Compound	Space group	Case	Method	Remark	Result
amorphous Al2O3 with 7.2 OH per nm²	-	reaction tBuCOOH → O2CtBu* + H* (by O-H scission; tBuCOOH = pivalic acid), 1.11 nm² cell	HSE06-D3(BJ)//r2SCAN+rVV10	not checked against measurements; one patch of a glass that a learned potential made; the slab has a lower form	reaction energy with the products still adsorbed and the surface annealed, referenced to the separated reactants -1.60 eV
HF adsorbed on Ge(110), with one H on each top Ge atom	-	coverage 0.74 per nm², intact	ωB97M-V//r2SCAN+rVV10	not checked against measurements	energy of adsorption, negative when adsorption is favorable -0.13 eV
gas-phase DEA reaction SnClBr2 + e⁻ → SnBr2 + Cl⁻	-	-	ωB97M-V//ωB97X-D3(BJ)	not checked against measurements	thermochemical threshold E_th(0 K) -1.63 eV
breaking of the Si–Ge bond in the SiGe model compound SiH2(GeH3)-GeH3 by HF combined with ethanoic acid under aqueous conditions	-	3 additional explicit water molecules, 1 M preassociated etchant, associative pathway	PBE0-D3(BJ)/SMD//B3LYP-D4	this method missed its lab check	Gibbs free energy of the reactant complex relative to the separated reactants at 25 °C 34.5 kJ mol⁻¹; relative Gibbs free energy of TS1 (Si-F bond forming and 2 H transfers, 25 °C, separated reactants set to zero) 75.5 kJ mol⁻¹; G(first intermediate, adduct) − G(separated reactants) at 25 °C 75.4 kJ mol⁻¹; G(INT2) − G(separated reactants) at 25 °C (bond broken, new group on the center) 98.9 kJ mol⁻¹; G(product complex) − G(separated reactants) at 25 °C -16.1 kJ mol⁻¹
monoclinic ZrO2	-	C interstitial (C_{i}), charge -1, spin 1/2, about C1 symmetry, nucleus: Zr with 7 O at 2.13 to 2.33 Å and 1 C at 2.19 Å, 2.19 Å from the atom with the most spin	HSE06	this charge is never the stable one; the isotropic part lacks core polarization	Zr-91 spin-dipolar hyperfine constant A_dip (A∥ = A_iso + 2A_dip) -3.39 MHz
H2* → 2 H* step over Ir(111) with ethylcyclopentadienyl (EtCp) preadsorbed at 2.5 ligands/nm²	-	slab cell with a surface area of 1.61 nm²	harmonic transition-state theory on r2SCAN+rVV10//rev-vdW-DF2	the same calculation in rev-vdW-DF2 missed its lab check on clean surfaces' barriers; it may split as it lands; the saddle is mainly another motion than the bond's breaking	log10 k_fwd (s⁻¹) at 200 °C 8.4; log10 k_fwd (s⁻¹) at 300 °C 9.0; log10 k_fwd (s⁻¹) at 400 °C 9.4
Ga-substituted Al0.75Sc0.25N in the layered hexagonal phase, kept flat, with Ga at 8.33% cation-site occupancy	-	ε_xx = ε_yy = +1% referred to the wurtzite phase's (0001) plane, one SQS realization, Al32Sc12Ga4N48	LDA	not checked against measurements	a-axis length 3.236 Å; c 4.398 Å
hydroxylated m-HfO2(-111) (2.3 terminal OH and 2.3 μ-OH per nm²)	-	band of the antisymmetric Hf-O stretch of O bonded to three Hf (mixed with the antisymmetric Hf-O stretch of O bonded to two Hf; skeletal bend at Hf bonded to seven O; one mode per cell) at the reacting site before the step (O)2HfCl2* + H2O → (O)2HfCl(OH)* + HCl (earlier: HfCl4 binds at O-H and loses Cl as HCl, then the grafted group loses Cl as HCl to another O-H), 1.3 nm² per periodic cell	r2SCAN+rVV10	such values missed their lab check in r2SCAN+rVV10; less sure, as it couples to atoms that were held	harmonic frequency 622 cm^-1; harmonic freq. (deuterated, H → D) 622 cm^-1
CH3NH(ads) → CH3(ads) + NH(ads) on Al-terminated theta-CuAl2(001)	-	-	harmonic transition-state theory on rev-vdW-DF2	this method missed its lab check on barriers	log10 k_fwd (s⁻¹) at 200 °C -4.2; log10 k_fwd (s⁻¹) at 300 °C -1.0; log10 k_fwd (s⁻¹) at 400 °C 1.3; log10(k_rev/s⁻¹) at 300 °C, per site at unit coverages -10.5
Nb2Se	C2/m, monoclinic	r2SCAN-relaxed structure, b < c < a	HSE06 + Boltzmann transport with a constant mean free path	the same calculation in r2SCAN missed its lab check	Hall carrier density at 295 K from the absolute value of the average Hall coefficient 0.863 ×10²² cm⁻³; carrier Hall mobility normalised to a mean free path of 1 nm at 295 K 2.79 cm2/V·s
isolated neutral Zr–Ta atom pair	-	lowest electronic state found, head-on collision, vs. center-of-mass energy	scalar-relativistic r2SCAN	not checked against measurements; r2SCAN's free Zr atom has a configuration that isn't the lowest in CCSD(T); lacks spin-orbit coupling, which matters here	minimum internuclear distance at a collision energy of 1 eV 1.754 Å; minimum internuclear distance at a collision energy of 3 eV 1.697 Å; minimum internuclear distance at a collision energy of 10 eV 1.574 Å; minimum internuclear distance at a collision energy of 30 eV 1.396 Å; minimum internuclear distance at a collision energy of 100 eV 1.159 Å
D022 Al3Nb	I4/mmm	r2SCAN structure	LAK	-	ballistic conductance per unit area across the (001) plane 0.105 ×10¹⁵ S/m²; ballistic conductance per unit area across the (100) plane 0.0829 ×10¹⁵ S/m²; ballistic conductance per unit area across the (110) plane 0.0807 ×10¹⁵ S/m²; ballistic conductance per unit area across the (101) plane 0.0912 ×10¹⁵ S/m²; ballistic conductance per unit area across the (111) plane 0.0867 ×10¹⁵ S/m²
bare Ru(0001) surface	-	reaction SiMe2(NMe2)2 → SiMe2(NMe2)* + NMe2* (SiMe2(NMe2)2 = bis(dimethylamino)dimethylsilane), in-plane cell area 1.01 nm²	optB88-vdW//r2SCAN+rVV10	r2SCAN+rVV10 missed its lab check on barriers	activation energy E_a referenced to the adsorbed state 0.73 eV; transition-state level, with the zero of energy at the separated reactants -0.93 eV
gas-phase reaction InMe2(OSiH3) → InMe2 + OSiH3	-	-	PBE0-D3(BJ)	-	length of the In-O bond to the dissociating ligand before dissociation 2.017 Å; Σ(Wiberg-Mayer bond orders) to the leaving ligand 0.69; relaxed force constant of the cleaved bond, before cleavage 246 N/m; Σq_Bader over the atoms of the leaving ligand, reactant state -0.73 e; vertical electronic dissociation energy (unrelaxed fragments) 437 kJ mol⁻¹
an isolated pair of neutral Xe and Ir atoms	-	lowest electronic state found, relative to the separate atoms	scalar-relativistic ωB97M-V	not checked against measurements; lacks spin-orbit coupling, which matters here	interatomic potential at 1.2 Å 139.7 eV; interatomic potential at 1.3 Å 90.77 eV; interatomic potential at 1.4 Å 58.80 eV; interatomic potential at 1.5 Å 38.13 eV; interatomic potential at 1.6 Å 24.67 eV; interatomic potential at 1.8 Å 9.998 eV
splitting of SiH3OH* into co-products SiH3* and OH* on the (110) face of tungsten	-	-	rev-vdW-DF2	it probably has a faster way to split	O-Si bond length in the transition state (breaking bond) 2.40 Å; imaginary frequency of the transition state (magnitude, rigid slab) 214 cm^-1; net charge on the adsorbate at the saddle point (Bader partitioning) -0.91 e; zero-point energy correction to the forward activation energy -0.01 eV
α-cristobalite SiO2(101) surface with 4.9 single silanol groups per nm²	-	Hf atom (in C4H9Cl2HfO; bonded to O and 2 Cl, and to 2 O of the surface) of the adsorbed product of the step O-HfCl3* + tBuOH → O-HfCl2(OtBu)* + HCl (earlier: HfCl4 binds at O-H and loses Cl as HCl), adsorbed at a surface density of 0.61 × 10¹⁴ per cm²	PBEsol ΔSCF on r2SCAN+rVV10 geometries	not checked against measurements; the product may have lower forms; less sure for a transition metal in a compound	E_B(Hf 4f7/2) − E_B(Hf 4f7/2 of Hf bonded to 4 Cl in gas-phase HfCl4) -1.52 eV
hexagonal La2O3	P-3m1	Ge on La's site, charge +1, atom: O with 5 La at 2.39 to 2.85 Å, 3.6 Å from the defect	r2SCAN	-	ground-state Bader charge of O -1.40 e; Bader charge difference Δq of O (defective minus pristine crystal) 0.04 e
InGaZnO4 in the amorphous phase	-	O atom (bonded to 4 Zn at 1.96 to 2.00 Å), melt-quench model no. 8, without defects	LAK on r2SCAN geometries	such values missed their lab check; a learned potential made the glass	NQCC C_Q for ¹⁷O 1.40 MHz
amorphous indium gallium oxide with an atomic In:Ga ratio of 1:5	-	O atom (bonded to 3 Ga; 2.59 Å from the defect) at an O vacancy holding one H (charge +1; as H on metal; the missing O was bonded to 3 Ga; nearest metals Ga at 1.9 Å, Ga at 2.1 Å, Ga at 2.3 Å, In at 3.0 Å and Ga at 3.4 Å)	HSE06 on r2SCAN geometries	such values missed their lab check; a learned potential made the glass	NQCC C_Q for ¹⁷O 6.36 MHz
Mg-Ti co-doped wurtzite AlN with 16.7% Mg and 16.7% Ti on the cation sites	-	(0001) film, in-plane biaxial strain -2%, a single quasi-random Al32Mg8Ti8N48 configuration	r2SCAN+rVV10	-	mean basal-plane Born effective charge of N (⊥ c) -2.64 e; average Born effective charge of N along the c axis -2.78 e
the gas-phase reaction BMe2(NSi2H6) → BMe2 + NSi2H6	-	NSi2H6: disilylamido	PBE0-D3(BJ)	-	length of the B-N bond to the dissociating ligand before dissociation 1.434 Å; Σ(Wiberg-Mayer bond orders) to the leaving ligand 1.25; relaxed force constant of the cleaved bond, before cleavage 512 N/m; Σq_Bader over the atoms of the leaving ligand, reactant state -0.74 e; vertical electronic dissociation energy (unrelaxed fragments) 583 kJ mol⁻¹
vapor-phase Hf(SiCl3)Cl3 splitting into neutral HfCl3 and SiCl3 fragments	-	-	B2GP-PLYP-D3(BJ)//ωB97X-D3(BJ)	not checked against measurements	bond dissociation energy at 0 K 2.88 eV
isolated neutral He–Pt atom pair	-	lowest electronic state found, head-on collision, vs. center-of-mass energy	scalar-relativistic ωB97M-V	not checked against measurements; lacks spin-orbit coupling, which matters here	minimum internuclear distance at a collision energy of 1 eV 1.470 Å; minimum internuclear distance at a collision energy of 3 eV 1.289 Å; minimum internuclear distance at a collision energy of 10 eV 1.083 Å; minimum internuclear distance at a collision energy of 30 eV 0.884 Å; minimum internuclear distance at a collision energy of 100 eV 0.661 Å